| Compound | Case | Theory | Remark | Result |
|---|---|---|---|---|
| clean (100)-oriented TiN surface | MoO2Cl2 adsorbed on a full inhibitor layer of butylsilane (bound by SiH3(nBu) → SiC4H11* + ½ H2; 5.6 per nm²), less one molecule per cell,, in-plane cell area 1.78 nm² | optB88-vdW//r2SCAN+rVV10 | not checked against measurements; it binds more strongly between the inhibitors | molecular adsorption energy (negative if bound) -0.61 eV |
| (0001)-oriented Ru with a (2×2) superstructure of hcp-bound O (one O per four surface Ru atoms) | reaction HfCl4 → HfCl3* + Cl* at a full inhibitor layer of (dimethylamino)trimethylsilane (bound by SiMe3(NMe2) → SiC3H9* + C2H6N*; 1.1 per nm²), in-plane cell area 1.76 nm² | r2SCAN+rVV10 | - | Bader charge of the reacting Ru atom at the transition state 0.24 e; Bader charge of the reacting O atom at the transition state -1.11 e; Bader charge of the reacting Hf atom at the transition state 2.34 e; Bader charge of the reacting Cl atom at the transition state -0.56 e |
| clean Pt(111) | reaction HfCl4 → HfCl3* + Cl* at a full inhibitor layer of butylphosphonic acid (bound by BuPO3H2 → PC4H10O3* + ½ H2; 4.8 per nm²), less one molecule per cell,, in-plane cell area 1.67 nm², pressure of the gas 10 Pa | transition-state theory on r2SCAN+rVV10 | not checked against measurements; an unconfirmed saddle; the reference layer relaxed to a lower form; with estimated vibrations | Arrhenius activation energy of the reaction from the adsorbed state (250 °C) 0.94 eV; log10 of the prefactor of the reaction from the adsorbed state in s⁻¹ (250 °C) 13.1; log10 of the rate constant of the reaction from the adsorbed state in s⁻¹ (250 °C) 4.1; log10 of the reverse rate constant in s⁻¹ (250 °C) 5.6; log10 of the forward rate per site in s⁻¹, ignoring the reverse reaction (250 °C) 3.8 |
| OH/H₂O-terminated GaN(0001), with OH on 3/4 and H₂O on 1/4 of the topmost Ga atoms | MoF6 adsorbed, in-plane cell area 1.05 nm² | r2SCAN+rVV10 | includes a surface proton's move; the polar slab has an unscreened field; the slab has a lower form | shortest distance from the molecule's Mo to the surface's O 1.80 Å; shortest distance from the molecule's F to the surface's H 1.49 Å; elongation of the molecule's most stretched Mo-F bond on adsorption 8 %; net Bader charge of the adsorbed molecule -0.60 e |
| Mo(110) + (2×1)-O(3-fold hollow) at θ = 1/2 | MoCl5 adsorbed on a full inhibitor layer of (dimethylamino)trimethylsilane (bound by SiMe3(NMe2) → SiC3H9* + C2H6N*; 1.1 per nm²), in-plane cell area 1.82 nm², pressure of the gas 10 Pa | transition-state theory on rev-vdW-DF2//r2SCAN+rVV10 | not checked against measurements; with estimated vibrations | log10 of the equilibrium fractional coverage by the intact molecule, ignoring reactions (400 °C) 0.0 |
| bare Co(0001) | MoCl5 adsorbed on a full inhibitor layer of ethanol (bound by EtOH → C2H5O* + ½ H2; 5.4 per nm²), 1.47 nm² cell | transition-state theory on rev-vdW-DF2//r2SCAN+rVV10 | not checked against measurements; it binds more strongly between the inhibitors; the adsorbed precursor is ionized, so this holds only at about one per cell; with estimated vibrations | Arrhenius activation energy of molecular desorption (400 °C) 1.35 eV; log10 of the rate constant of molecular desorption in s⁻¹ (250 °C) 3.8; log10 of the rate constant of molecular desorption in s⁻¹ (400 °C) 6.8; log10 of the rate constant of molecular desorption in s⁻¹ (550 °C) 8.6 |
| clean W(110) | reaction C5H7N2* + H2 → IMe + H* at a full inhibitor layer of 1,3-dimethylimidazol-2-ylidene (bound by IMe → C5H7N2* + ½ H2; 3.4 per nm²), in-plane cell area 1.48 nm² | optB88-vdW//r2SCAN+rVV10 | r2SCAN+rVV10 missed its lab check on layers' densities and losses; the saddle may be that of another motion | activation barrier (from the adsorbed state) 0.46 eV; transition-state energy (relative to the separated reactants) 0.40 eV; largest barrier from a minimum on the path itself 1.07 eV |
| amorphous HfO2 with 6.7 OH per nm² | reaction O-H* + HfCp(NMe2)3 → O-Hf(C5H5)(NMe2)2* + HNMe2 (HfCp(NMe2)3 = (cyclopentadienyl)tris(dimethylamido)hafnium) at a full inhibitor layer of 1,3-dimethylimidazol-2-ylidene (bound by IMe + H* → C5H9N2*; 0.8 per nm²), 1.19 nm² cell, gas at 10 Pa | transition-state theory on r2SCAN+rVV10 | not checked against measurements; from a constrained structure, not a true saddle; one patch of a glass that a learned potential made; the rate leaves out the wait in a deeper state, so may be far too fast; the top may be a constrained point on the way into the layer; with estimated vibrations | log10 of the net rate per site in s⁻¹, ignoring competing reactions (250 °C) 2.7; log10 of the net rate per site in s⁻¹, ignoring competing reactions (350 °C) 1.3 |
| 4H-SiC(0001) surface with each outermost Si atom capped by a single H | reaction Ru(dmbd)(CO)3 → Ru(dmbd)(CO)2* + CO (Ru(dmbd)(CO)3 = tricarbonyl(2,3-dimethylbutadiene)ruthenium), in-plane cell area 0.98 nm² | rev-vdW-DF2//r2SCAN+rVV10 | not checked against measurements; on the hexagonally stacked one of this polytype's two terraces | reaction energy (from the separated reactants to the adsorbed products) 1.11 eV; reaction energy (from the separated reactants to the separated products) 1.22 eV; desorption energy of the gaseous product 0.11 eV |
| amorphous SiO2 with 4.1 OH per nm² | reaction [C6H6O3P]* + Ru(tmm)(CO)3 → [C6H6O3P]Ru(tmm)(CO)2* + CO (Ru(tmm)(CO)3 = tricarbonyl(trimethylenemethane)ruthenium) at a full inhibitor layer of phenylphosphonic acid (bound by PhPO3H2 + OH* → PC6H6O3* + H2O; 3.4 per nm²), 1.45 nm² cell, gas at 10 Pa | transition-state theory on optB88-vdW//r2SCAN+rVV10 | not checked against measurements; an unconfirmed saddle; one patch of a glass that a learned potential made; the slab has a lower form; with estimated vibrations | log10 of the net rate per site in s⁻¹, ignoring competing reactions (150 °C) -14.2; log10 of the net rate per site in s⁻¹, ignoring competing reactions (250 °C) -11.8; log10 of the net rate per site in s⁻¹, ignoring competing reactions (350 °C) -10.2 |
| bare CoSi2(111), ending in a Si-Co-Si trilayer | reaction [C5H14NSi]* + Ru(tmm)(CO)3 → [C5H14NSi]Ru(tmm)(CO)2* + CO (Ru(tmm)(CO)3 = tricarbonyl(trimethylenemethane)ruthenium) at a full inhibitor layer of (dimethylamino)trimethylsilane (bound by SiMe3(NMe2) → SiC5H14N* + H*; 2.7 per nm²), less one molecule per cell,, 1.10 nm² cell | optB88-vdW//r2SCAN+rVV10 | not checked against measurements; from a constrained structure, not a true saddle | transition-state energy (relative to the separated reactants) 1.93 eV; activation barrier (from the adsorbed state) 2.90 eV |
| non-crystalline Si₃N₄ with 4.3 surface NH₂ and 4.3 surface NH per square nanometer | bis(N,N'-diisopropylacetamidinato)manganese adsorbed, in-plane cell area 2.33 nm² | r2SCAN+rVV10 | one patch of a glass that a learned potential made; the adsorbed molecule has a nearly broken bond; the slab has a lower form | change in the cell's dipole moment on adsorption (positive if its positive end points outward) -0.40 e Å; zero-point correction to the adsorption energy 0.10 eV; harmonic entropy of adsorption (250 °C, 1 bar) -263 J/(mol K) |
| OH-terminated a-WO₃ (4.1 OH/nm²) as a model for tungsten native oxide | reaction C4H10O3P* + H2 → BuPO3H2 + H* at a full inhibitor layer of butylphosphonic acid (bound by BuPO3H2 + OH* → PC4H10O3* + H2O; 1.4 per nm²), in-plane cell area 1.46 nm², pressure of the gas 10 Pa | transition-state theory on HSE06-D3(BJ)//r2SCAN+rVV10 | r2SCAN+rVV10 missed its lab check on layers' densities and losses; a lower path may exist; one patch of a glass that a learned potential made; other bonds change too | log10 of the net rate per site in s⁻¹, ignoring competing reactions (150 °C) -23.4; log10 of the net rate per site in s⁻¹, ignoring competing reactions (250 °C) -18.5; log10 of the net rate per site in s⁻¹, ignoring competing reactions (350 °C) -15.2; log10 of the net rate per site in s⁻¹, ignoring competing reactions (450 °C) -12.8 |
| disordered RuO2 layer on Ru(0001), with 3.8 OH per nm² (a model of ruthenium's native oxide) | reaction [C5H5N]* + Ru(tmm)(CO)3 → [C5H5N]Ru(tmm)(CO)2* + CO (Ru(tmm)(CO)3 = tricarbonyl(trimethylenemethane)ruthenium) at a full inhibitor layer of pyridine (bound by pyridine → pyridine*; 1.9 per nm²), 1.57 nm² cell, gas at 10 Pa | transition-state theory on optB88-vdW//r2SCAN+rVV10 | not checked against measurements; an upper limit; from a constrained structure, not a true saddle; its electronic state is in doubt; one patch of a glass that a learned potential made; other bonds change too; the final products' energy is unknown; the reference layer relaxed to a lower form; the true top may be higher; with estimated vibrations | log10 of the net rate per site in s⁻¹, ignoring competing reactions (150 °C) -20.9; log10 of the net rate per site in s⁻¹, ignoring competing reactions (250 °C) -17.0; log10 of the net rate per site in s⁻¹, ignoring competing reactions (350 °C) -14.4 |
| wurtzite-structure (B4) CoO(0001) with 5.7 bridging OH per nm², standing in for the native oxide of cobalt | bis(ethylcyclopentadienyl)ruthenium adsorbed on a full inhibitor layer of (dimethylamino)trimethylsilane (bound by SiMe3(NMe2) + H* → SiC3H9* + C2H7N; 2.8 per nm²), in-plane cell area 1.40 nm² | rev-vdW-DF2//r2SCAN+rVV10 | not checked against measurements; this method nearly closes the oxide's gap | molecular adsorption energy (negative if bound) -0.55 eV |
| bare Cu(110) | reaction RuO4 → RuO3* + O*, 1.08 nm² cell, gas at 10 Pa | transition-state theory on optB88-vdW//r2SCAN+rVV10 | r2SCAN+rVV10 missed its lab check on sticking probabilities; the product can fall back, so it assumes a further step that takes 1 s | log10 of the net rate per site in s⁻¹, ignoring competing reactions (150 °C) 3.3; log10 of the net rate per site in s⁻¹, ignoring competing reactions (250 °C) 2.7; log10 of the net rate per site in s⁻¹, ignoring competing reactions (350 °C) 2.3; log10 of the net rate per site in s⁻¹, ignoring competing reactions (450 °C) 2.0 |